Calculated properties

When the band of the antisymmetric Mo-Cl stretch of Cl bonded to Mo (the higher in wavenumber of 2 such; one mode per cell) at the reacting site after the step Si-H* + MoCl5 → Si-MoCl4* + HCl on Si(100)-(2×1)-H phase with all dimers doubly occupied as H–Si–Si–H (1.2 nm² surface cell) is calculated with r2SCAN+rVV10 (remark: the product may have lower forms), the harmonic vibrational wavenumber ν̃ is 422 cm^-1 and the harmonic vibrational frequency upon H-to-D isotopic substitution is 422 cm^-1.